FeIr in Pm-3m was studied in DFT-r2SCAN, where its volume equals 13 Å³/atom.